Calculated properties

Calculations on oxygen on two atomic layers of iridium supported on the (111) face of nickel (strain +7%) with PET-MAD (a learned potential) yield a O adsorption energy at 1/4 ML of -2.66 eV, a O adsorption energy from 1/4 to 1/2 ML of -2.24 eV, a O adsorption energy from 1/2 to 1 ML of -0.601 eV and a upright O vibration at 1/4 ML of 555 cm⁻¹.
With LDA (CP2K, on a learned potential's structure), we obtain for the vacancy-containing Σ3(112) Mo grain boundary (small-volume atomic site vacant) a specific resistance of 0.6208 fΩ m².
Calculations on the (HO)3Si–OSiH3 molecular system with B3LYP-D4 (Psi4) yield a Si-O bond energy of 5.846 eV and a reaction energy with an F atom of -0.986 eV.
Calculations on a Σ3(112) grain boundary in Mo with O in hole 1 with LDA (CP2K, on a learned potential's structure) yield a specific resistance of 1.090 fΩ m².
Calculations on a Σ5(210) Rh grain boundary with H at interstitial site 2 and Cl at the loose substitutional site with PET-MAD (a learned potential) yield a segregation energy per defect of -1.00 eV and an excess volume of 1.91 Å.
Calculations on the B-decorated Ru (10-11) grain boundary (interstitial site 1 + loose substitutional site) with PET-MAD (a learned potential) yield a segregation energy per defect of -0.637 eV and an excess volume of 1.22 Å.
With PET-MAD (a learned potential), we obtain for germanium migrating along the S-Si(IV)-O linkage with sulfur in place of oxygen at the interface between Si(001) and SiO2 at a strain of -5.0% (model A, around site 3, Si-O-Si angles of 124° and 162°) a formation energy relative to the atom in crystalline Si of 4.36 eV and an energy change in the hop of -0.0365 eV.
With r2SCAN (VASP, relaxed), we obtain for sample 22 of the contact of amorphous Ti0.50Si0.50 on silicon with Si replaced by B at plane 3, site 1 (4 Si neighbours) a segregation energy from the bulk of -0.343 eV, a shift of the electron barrier of 0.612 eV and a volume added by the dopant of -9.76 Å³.